Q: What does r²SCAN give for C1 Mg2 N1 Sc6 (Fm-3m)?
A: The absorption cross section per unit volume of a small sphere in water from 400 to 700 nm is 15 μm²/μm³ and the absorption cross section per unit volume of a small sphere in water from 700 to 1350 nm is 5.2 μm²/μm³.

Task: estimate the r2SCAN+U result for Bi2 Fe1 In1 O6 (R3).
Answer: heat of formation -1.56 eV atom⁻¹

Task: estimate the r²SCAN result for HfZrSn4 (Amm2).
Answer: unscreened plasma frequency 3.25 eV, square root of the mean-square Fermi velocity 5.66 ×10⁵ m/s, ρ0λ product 28.3 ×10⁻¹⁶ Ω m², smallest intraband plasma frequency 2.11 eV, maximum plasma energy ħω_p 3.76 eV and figure of merit ρλ along the optimal transport axis 21.9 ×10⁻¹⁶ Ω m²

Task: estimate the r²SCAN result for the 99Ru Mössbauer spectrum of Ge6 Ru7 Zr4 (Im-3m).
Answer: site-averaged isomer shift δIS (rel. to Ru metal) -0.29 mm/s

Task: estimate the r²SCAN result for Cu1 Ir2 Rh1 (P4mm).
Answer: interband part of Im ε(ω) at a photon energy of 3 eV 15 and interband part of Im ε(ω) at a photon energy of 5 eV 5.6

Task: estimate the r²SCAN result for Cu1 In1 Ni2 (Pmmn).
Answer: ρλ along the worst axis 13.2 ×10⁻¹⁶ Ω m²

Q: What does r²SCAN give for cubic Laves phase GdAl2?
A: The unscreened free-electron (Drude) plasma energy is 3.73 eV, the lowest-energy plasmon is 14.49 eV, the negative of the ratio of the real to the imaginary part of the permittivity at 633 nm is 0.13, the solar absorptance of an opaque sample is 41 %, the visible light transmittance of a 10 nm film is 20 % and the mean interband ε″ (800–2500 nm) is 39.

Q: What does r2SCAN+rVV10 give for Li2SiTe3 (Cmc21)?
A: The computed energy gap is 1.57 eV.

Q: What does r²SCAN give for Ag1 Ni2 Te3 (P-3m1)?
A: The unscreened plasma frequency is 1.96 eV, the square root of the mean-square Fermi velocity is 3.77 ×10⁵ m/s, the ρ0λ product is 54.1 ×10⁻¹⁶ Ω m², the smallest intraband plasma frequency is 1.46 eV, the maximum plasma energy ħω_p is 2.17 eV and the figure of merit ρλ along the optimal transport axis is 45.5 ×10⁻¹⁶ Ω m².

Task: estimate the r²SCAN result for Hf6 Mn1 Zn5 (Immm).
Answer: density of states at the Fermi energy 0.39 per eV per atom

Task: estimate the r²SCAN result for Ca1 Ge2 Mg1 Pd2 (P-3m1).
Answer: Vzz at the Ca nucleus -0.69 ×10²¹ V/m², electric field gradient asymmetry η at the calcium nucleus 0.00, absolute value of the nuclear quadrupole coupling constant of calcium 0.684 MHz, highest Ca NQR frequency 0.147 MHz, Vzz at the Mg nucleus 1.13 ×10²¹ V/m² and electric field gradient asymmetry η at the magnesium nucleus 0.00

Task: estimate the r2SCAN with spin–orbit coupling result for ZnB4O7 (Cmcm).
Answer: SOC-induced valence-band spin splitting 0.00 meV, k-linear spin-splitting coefficient of the valence band 0.00 eV Å, CB spin splitting 0.00 meV and SOC-induced spin-splitting parameter α (conduction band) 0.00 eV Å

Task: estimate the r²SCAN result for Cs1 K1 O4 Tc1 (P21/m).
Answer: electron density-of-states effective mass 3.6 m0, conduction band effective density of states Nc at room temperature 1.7e+20 per cm³, E(next same-spin CB) − E(lowest CB) 0.08 eV, energy offset to the CBM of the other spin channel 0.41 eV, effective mass (holes) 19 m0 and m*_DOS,h 9.6 m0

Q: What does r²SCAN give for Li3 Mn2 S6 U1 (C2/m)?
A: The electron effective mass along the b axis is 9.2 m0 and the electron mass parallel to the a-axis is 9.8 m0.

Task: estimate the r²SCAN result for AcB12H12 (P31c).
Answer: volume per atom 10.0 Å^3/atom

Task: estimate the r2SCAN+U+rVV10 result for Br9 Cd1 Cs3 Cu2 (P-3m1).
Answer: real permittivity ε′ at 633 nm 0.64 and imaginary part of the dielectric function at 633 nm 0.75

Q: What does r²SCAN give for Fe3 V1 (Fm-3m)?
A: The saturation magnetization is 1.31 T and the spin polarization at the Fermi level is 26 %.

Task: estimate the HSE result for Fr4 Hf1 S4 (I-42m).
Answer: computed energy gap 3.59 eV

Task: estimate the r²SCAN result for B2 Cs2 La1 Li1 O6 (Pbcm).
Answer: elastic constant C44 18.4 GPa, elastic constant C55 25.5 GPa and elastic constant C66 23.6 GPa

Q: What does HSE give for β-cesium tin tribromide?
A: The computed min. direct gap is 0.92 eV, the computed Eg (with SOC) is 0.66 eV and the computed lowest direct energy gap with spin–orbit effects is 0.66 eV.

Q: What does r²SCAN give for F8 Li2 Np1 Sr1 (C2)?
A: The elastic constant C11 is 91.0 GPa, the elastic constant C12 is 51.6 GPa, the elastic constant C13 is 48.4 GPa, the elastic constant C22 is 132 GPa, the elastic constant C23 is 57.6 GPa and the elastic constant C33 is 99.3 GPa.

Task: estimate the r²SCAN result for Au4 Mg1 Pd1 (C2/m).
Answer: elastic constant C46 -12.7 GPa

Task: estimate the r²SCAN result for Hf1 La2 Pd9 (P4/mmm).
Answer: distance between the nearest hafnium and palladium atoms 2.79 Å, nearest-neighbour spacing d(Pd–Pd) 2.79 Å and distance between the nearest lanthanum and palladium atoms 2.92 Å

Q: What does r²SCAN give for Au3 Ca2 Zn1 (Cm) (remark: metallic, and in good metals electrons carry most of the heat)?
A: The K/G is 3.24, the P-wave velocity VP is 3.27 km/s, the vt is 1.53 km/s, the Debye-averaged speed of sound is 1.72 km/s, the θ_Debye is 184 K and the minimum lattice thermal conductivity κ_min is 0.45 W/(m·K).